An O atom (bonded to 3 In and 1 Ga; 2.65 Å from the defect) at an O vacancy holding one H (charge -1; as H on metal; the missing O was bonded to 1 In, 1 Ga and 1 Zn; nearest metals Zn at 1.6 Å, In at 2.0 Å, Ga at 2.5 Å, Zn at 3.1 Å and Zn at 3.5 Å) in melt-quenched amorphous InGaZnO<sub>4</sub> (quench rate 270 K/ps) was studied in HSE06 on r2SCAN geometries (remark: such values missed their lab check; a learned potential made the glass; it may ionize in a larger cell; metals trap two of the electrons, and in HSE06 such forms are almost never as stable as charge +1; includes a lasting rearrangement of the glass), where its ¹⁷O quadrupolar coupling constant C_Q equals -2.96 MHz.